With r²SCAN+rVV10, we obtain for IrTeI (F-43m, no. 216) a density of 8.42 g/cm³, an energy above competing phases of 37 meV/atom and a cohesive energy of 4.07 eV/atom.
Calculations on SrTm4C2O3 (R-3m) with r²SCAN yield a density of 9.35 g/cm³ and an energy above competing phases of 32 meV/atom.
Calculations on NaO<sub>3</sub> (Imm2, no. 44) with r²SCAN yield a density of 2.26 g/cm³, an energy above competing phases of 31 meV/atom and a cohesive energy of 3.02 eV/atom.
With r²SCAN+rVV10, we obtain for HgPSe<sub>3</sub> (P-31m, no. 162) a density of 6.10 g/cm³ and a cohesive energy of 2.65 eV/atom. When HgPSe3 (monoclinic, C2/c) is measured, the density is 6.2 g/cm³ (calculated from X-ray cell).
With PBE, we obtain for HfNBr (Pmmn) a density of 6.22 g/cm³, an energy above competing phases of -143 meV/atom and a cohesive energy of 6.01 eV/atom.
Calculations on PtAl<sub>2</sub>MoO<sub>6</sub> (Cmmm, no. 65) with r²SCAN yield a density of 7.61 g/cm³, an energy above competing phases of 266 meV/atom, a cohesive energy of 5.79 eV/atom and a states at Fermi level of 0.12 per eV per atom.
Calculations on Cs<sub>2</sub>SnCl<sub>6</sub> (P-3m1, no. 164) with PBE yield a density of 3.18 g/cm³, an energy above competing phases of 26 meV/atom and a cohesive energy of 3.01 eV/atom.
Calculations on Sb<sub>2</sub>O<sub>3</sub> (P2<sub>1</sub>/m, no. 11) with r²SCAN+rVV10 yield a density of 5.44 g/cm³ and a cohesive energy of 4.24 eV/atom. Experiment gives Sb2O3 (phase not stated) a cohesive energy of 4.14 eV per atom (heats of formation). Experiment gives Sb2O3 (valentinite, Pccn) a density of 5.79 g/cm³.
With r²SCAN, we obtain for U<sub>3</sub>ZrN<sub>4</sub>Se<sub>2</sub> (P-3m1, no. 164) a density of 9.71 g/cm³, an energy above competing phases of 25 meV/atom, a cohesive energy of 6.44 eV/atom and a states at Fermi level of 0.50 per eV per atom.
Calculations on LiZn4P3 (I-4m2) with r²SCAN+rVV10 yield a density of 4.16 g/cm³, an energy above competing phases of 80 meV/atom and a cohesive energy of 2.70 eV/atom.
Calculations on CdSb (Pbca, no. 61) with r²SCAN+rVV10 yield a density of 6.74 g/cm³, an energy above competing phases of -40 meV/atom and a cohesive energy of 2.14 eV/atom. As measured, it has a density of 6.92 g/cm³ (orthorhombic).
With r²SCAN, we obtain for ordered K<sub>0.5</sub>Li<sub>0.5</sub>FeO<sub>2</sub> (P6<sub>3</sub>22, no. 182) a density of 2.99 g/cm³, an energy above competing phases of 21 meV/atom and a cohesive energy of 4.74 eV/atom.